Simulation summary

Crystal & Space group & Case & Theory & Remark & Result \\
\hline
Si(100)(2×1) with two I atoms per dimer (one on each Si) & - & etch step (*Si)2(*SiI)SiI + HF(g) → (*Si)2(*SiI)SiF + HI(g) (HF replacing I), 1.18 nm² supercell & HSE06-D3(BJ)//r2SCAN+rVV10 & not checked against measurements; includes the strain of a crowded layer & initial-state adsorption energy E$_{ad}$ (negative for binding) -0.21 eV; relative energy of the separated products (separated reactants = 0) 0.00 eV; reaction energy from separated reactants to adsorbed products -0.37 eV; desorption energy of the gas-phase product 0.38 eV \\
tantalum(III) nitride (TaN) & P-6m2 & beryllium diffusing by the vacancy mechanism, substitutional on the N site, paired with V_N & PBEsol on r2SCAN geometries & not checked against measurements; activation energies built on it missed their lab check & barrier to migration parallel to the (001) plane 3.49 eV; upper bound on the migration barrier for three-dimensional diffusion 5.80 eV; highest saddle-point energy for solute jumps, relative to the most stable solute–vacancy pair 0.79 eV \\
gallium monoarsenide (GaAs) & F-43m & Te on As's site at the Ga core of the perfect 60° dislocation, Burgers vector 1/2⟨110⟩, line along ⟨110⟩, glide plane (111), core structure: glide set, with a 5/7 ring and a single period, one defect per 16.0 Å of line & r2SCAN & this method missed its lab check in Si; includes the potential of a charged line, which depends on the cell & defect–dislocation interaction energy, attraction counted as positive, Fermi energy 0.16 eV above the valence band edge 0.33 eV; defect–dislocation interaction energy, attraction counted as positive, Fermi energy 0.72 eV above the valence band edge 0.33 eV \\
Tm-doped polar orthorhombic Hf$_{0.5}$Zr$_{0.5}$O$_{2}$ (Pca2₁) with Tm on 6.25% of cation sites and charge-compensating vacancies on 1.56% of O sites & - & fully relaxed, one Hf$_{15}$Zr$_{15}$Tm$_{2}$O$_{63}$ SQS, uniform shift-across (SA) switching path through Pbcm, O passing through the cation planes & HSE06 on r2SCAN+rVV10 geometries & not checked against measurements & ferroelectric switching barrier 178.7 meV per formula unit \\
hydroxylated monoclinic HfO$_{2}$(-111) surface (2.3 terminal OH/nm², 2.3 bridging OH/nm²) & - & C atom (in C2H6In; bonded to 3 H and In; one of 2 alike) of the adsorbed product of the step O-H* + InMe3 → O-InMe2* + CH4, coverage 0.76 × 10¹⁴ cm⁻² & r2SCAN ΔSCF on r2SCAN+rVV10 geometries & its lab check passed, but had no case like this; the product may have lower forms & E$_{B}$(C 1s) (adsorbate-free surface E$_{vac}$ = 0, calibrated to one experimental line) 288.85 eV \\
the reaction SiH2OC(CH3)(CHC(CH3)(O))* → SiHOC(CH3)(CHC(CH3)(O))* + H* on Ir(100) & - & - & rev-vdW-DF2 & the saddle is mainly another motion than the bond's breaking & Si–H distance in the transition state, breaking bond 1.52 Å; imaginary frequency of the transition state (magnitude, rigid slab) 209 cm^-1; net QTAIM charge on the adsorbate in the transition state 0.02 e; ZPE difference between transition state and initial state -0.04 eV \\
dried amorphous SiO$_{2}$ substrate with exposed, strained silicon sites and 1.4 × 10¹⁴ free OH groups per cm² & - & N atom (bonded to 2 C and Hf, and to Si of the surface; one of 2 alike) of intact adsorbed HfCp(NMe2)3, coverage 0.69 × 10¹⁴ cm⁻² & PBEsol ΔSCF on r2SCAN+rVV10 geometries & not checked against measurements; one small patch, and a learned potential made the glass; the surface is metastable, as it has a lower form; partly dissociated, with a bond stretched by over 18% & N 1s binding-energy shift relative to gas-phase HfCp(NMe2)3 (N bonded to 2 C and Hf), averaged over 3 atoms of this kind 1.96 eV \\
4H-carborundum & - & hydrogen–silicon defect pair (H$_\text{i}$–Si$_\text{C}$), at the k site of the C sublattice, magnetization 0 μB (charge state +1) and 1 μB (charge state 0), metastable geometry in charge state 0 & HSE06 & one charge is never the lowest (negative U); such energies were too low in their lab check & photon energy of vertical emission on electron capture at charge +1, if radiative 0.36 eV; vertical absorption energy for exciting an electron from the defect at charge 0 to the conduction band 1.64 eV; vertical transition energy for radiative hole capture, initial charge state 0 1.50 eV; vertical photoionization energy for hole emission from charge state +1 2.79 eV \\
the aqueous oxidation of the Si-Si bond of SiF3-SiH2BH3⁻ (a cluster model of boron-doped silicon) by H2O2 & - & 3 further explicit waters, etchant at 1 mol/L, multistep oxidation & r2SCAN-D4/SMD//B3LYP-D4 & this method missed its lab check; in ωB97M-V/SMD it lies below a neighboring minimum, so is no barrier from that side & ΔG$_{TS1}$ referenced to the separate reactants (Si–O bond making and H transfer, T = 25 °C) 38.8 kJ/mol \\
H interstitial near the o-HfO$_{2}$(100)/a-Al$_{2}$O$_{3}$ interface & - & amorphous Al$_{2}$O$_{3}$ layer, 3.5 Å away from interface 1, bonded to 1 oxygen when the charge is +1 and to 2 aluminum when it is -1 & HSE06 & one site in one model; its depth differs with its charge; this method missed its lab check & U_eff (q = 0) -3.29 eV \\
the reaction Al(CH3CH(CH2)CH3)3Cl* → Al(CH3CH(CH2)CH3)2Cl* + CH3CH(CH2)CH3* on Al-terminated Ni2Al3(10-11) & - & - & harmonic transition-state theory on RPBE//rev-vdW-DF2 & an earlier saddle may be higher & log10 of the forward rate coefficient in s⁻¹ at 200 °C 9.4; log10 of the forward rate coefficient in s⁻¹ at 300 °C 10.1; log10 of the forward rate coefficient in s⁻¹ at 400 °C 10.6; log10 of the reverse rate constant in s⁻¹ at 300 °C, per site at unit coverages 3.5 \\
the transition state of the gas-phase ligand exchange Nb(C2H5)F4 + Zn(C2H5)2 → Nb(C2H5)2F3 + Zn(C2H5)F & - & singlet path & ωB97X-D3(BJ) & - & absolute frequency of the imaginary mode 52 cm^-1; Hirshfeld charge of the first reactant fragment -0.13 e \\
unmodified tungsten (110) & - & ordered monolayer of the alkyne C20H38 (R-C≡CH → RCC* + ½ H2, R = octadecyl) & BEEF-vdW on rev-vdW-DF2 geometries & not checked against measurements; a small difference, which magnifies errors & incremental reaction energy per added molecule (3.54 → 4.04 nm⁻², negative if exothermic) -4.2 eV; incremental reaction energy per added molecule (4.04 → 4.72 nm⁻², negative if exothermic) -3.7 eV \\
complex of Ti(CH$_{3}$)$_{3}$F with Al(CH$_{3}$)$_{2}$F formed when Ti(CH$_{3}$)$_{2}$F$_{2}$ and Al(CH$_{3}$)$_{3}$ exchange ligands in the gas phase & - & singlet state & ωB97X-D3(BJ) & - & ΔS with respect to the free reactants at 298 K and 1 bar -171.6 J/(mol K); F–Al distance for the extra bond between the two reactants 1.81 Å; Mayer bond order of the extra fluorine–aluminum bond connecting the two reactant fragments 0.59; Hirshfeld charge of the first reactant fragment -0.05 e \\
unsupported 6-cation-layer (010) slab cleaved from ferroelectric o-ZrO$_{2}$ (Pca21) & - & P along c, 2×1 supercell, clean faces, 1 Ge_Zr per 54 Å² cell, dopants in the subsurface cation layer & r2SCAN+rVV10 & not checked against measurements & solution energy (rutile GeO$_{2}$ consumed, monoclinic ZrO$_{2}$ formed) -0.070 eV per Ge; doping-induced shift of the dopant-side vacuum level relative to the far-side vacuum level -0.28 eV \\
amorphous In-Ga-Zn oxide (In:Ga:Zn = 3:2:1) & - & O atom (bonded to 3 In; 3.76 Å from the defect) at an O vacancy holding one H (charge -1; as H on metal; the missing O was bonded to 1 In, 2 Ga and 1 Zn; nearest metals Ga at 1.8 Å, In at 1.9 Å, Ga at 2.3 Å, Zn at 2.3 Å and Ga at 3.5 Å) & r2SCAN & not checked against measurements; a learned potential made the glass; metals trap two of the electrons, and in HSE06 such forms are almost never as stable as charge +1; without the cell's charged background, about 0.2 eV higher per unit of positive charge; with the core hole its sign may differ & initial-state O 1s core-level shift (CLS) from the mean O binding energy in the defect-free film -0.19 eV; defect-induced initial-state shift in the O 1s binding energy of the same atom -0.24 eV \\
ZrC & Fm-3m & in shear on (110) along [1-10], other stresses relaxed & r2SCAN & past the first instability in r2SCAN & length of the most stretched Zr–C bond at 35% shear strain 2.967 Å \\
rutile TiO2 & P42/mnm & Ga on Ti's site next to interstitial H, charge -1, spin 1/2, about C1 symmetry, nucleus: Ti with 6 O at 1.86 to 2.05 Å, 2.88 Å from the atom with the most spin & PBEsol on HSE06 geometries & - & ∫(ρ↑ − ρ↓) dV over the atom's Voronoi cell 0.101 electrons \\
amorphous indium gallium zinc oxide with an atomic ratio of In:Ga:Zn = 1:3:6 & - & H atom (of a hydroxyl; nearest O at 0.979 and 1.97 Å; its O has Zn at 1.96 Å (which has 4 O), Zn at 2.00 Å (4 O), Zn at 2.21 Å (4 O)) at interstitial H (charge +1; as a hydroxyl; nearest metals Zn at 2.4 Å, Zn at 2.4 Å, Zn at 2.6 Å, Ga at 2.8 Å and Zn at 2.8 Å) & HSE06 on r2SCAN geometries & such values missed their lab check, which had only other elements; a learned potential made the glass; includes a lasting rearrangement of the glass & C_Q (e²qQ/h) of ²H 0.257 MHz; quadrupolar asymmetry 0.05 \\
amorphous indium gallium zinc oxide with an atomic ratio of In:Ga:Zn = 2:1:3 & - & O atom (bonded to 2 In and 1 Zn; 3.75 Å from the defect) at an O vacancy holding two H (charge 0; as two H on metals; the missing O was bonded to 2 In and 2 Zn; nearest metals In at 2.2 Å, In at 2.2 Å, Zn at 2.4 Å, Zn at 3.1 Å and Zn at 3.1 Å) & HSE06 on r2SCAN geometries & such values missed their lab check; a learned potential made the glass & ¹⁷O quadrupole coupling constant (C_Q) 5.28 MHz \\
reaction Rh(CH2CHCHCH2)(Cp)* → Rh(CH2CHCHCH2)* + (Cp)* on Rh(100) & - & - & rev-vdW-DF2 & this method missed its lab check; it probably has a faster way to split & apparent activation energy relative to the gas-phase reactant -3.30 eV \\
beta-trisilicon tetranitride & P6$_{3}$/m & tantalum incorporated on the silicon sublattice (Ta$_\text{Si}$) & G0W0 from r2SCAN + r2SCAN relaxation energies & spin-orbit coupling matters here, and is left out; less sure for a partly filled d or f shell; a charge may not be stable; an unsure finite-size correction; the carriers may be the host's own; the host's gap may be too narrow; not converged with the cell's size; not checked against measurements & E(-3/-4) - E$_{VBM}$ 6.13 eV \\
titanium(III) nitride (TiN) & Fm-3m & cleavage fracture along a (100) sheet of H_i defects, 1 H per 4 primitive 2D cells (2.79 nm⁻²), neutral cell, 2.12 Å interlayer gap at the cut, mixed Ti/N termination on both sides, H at the relaxed free surface after fracture & r2SCAN & - & electron work function (of the face with H) 4.43 eV \\
the reaction Si3H8* → SiH3SiH2* + SiH3* on Si-terminated TaSi2(10-12) precovered with 7.9 CH3 per nm² & - & 1.53 nm² cell & optB88-vdW//rev-vdW-DF2 & the same calculation in rev-vdW-DF2 missed its lab check on clean surfaces' barriers; the layer has a lower arrangement that the search missed; the surface itself rearranges; counts from the reactant's rearranged layer; the top may be too high, as its layer is in a higher form than the reactant's; any barrier to entering the layer is left out; further bonds break past the saddle & apparent activation energy relative to the gas-phase reactant 0.76 eV \\